First-principles data

Q: What does DD-RSH-CAM give for a boron interstitial defect (B_i) in 2H-WSe2 [#194]?
A: The nearest-neighbor B-W distance (charge state +1) is 1.99 Å, the nearest-neighbor B-W distance (charge state 0) is 2.04 Å and the nearest-neighbor B-W distance (charge state -1) is 2.12 Å.

Task: estimate the rev-vdW-DF2 on r2SCAN+rVV10 geometries result for one palladium atom on an unsupported 1T-phase HfSe2 monolayer with one selenium vacancy on the upper side (remark: the same calculation in r2SCAN+rVV10 missed its lab check).
Answer: binding energy at the most stable site, relative to the free atom (positive = bound) 4.79 eV, energy at the penetration transition state, referenced to the free atom -3.08 eV, most favourable site energy, adatom on the perfect sheet taken as zero -1.42 eV and saddle-point energy for permeation through the sheet, relative to an adatom on the pristine sheet 0.28 eV